amorphous SiO2 with 4.1 OH per nm², band of the scissor of CH2 bonded to C and N (mixed with the antisymmetric deformation of CH3 bonded to C; 2 modes per cell) at the reacting site after the step O-H* + O-Hf(NEtMe)3* → (O)2Hf(NEtMe)2* + HNEtMe (earlier: Hf(NEtMe)4 binds at O-H and loses NEtMe as HNEtMe), 1.5 nm² cell / r2SCAN+rVV10 (remark: one small patch, and a learned potential made the glass; the product may have lower forms) / share of the named motion in the band 55 %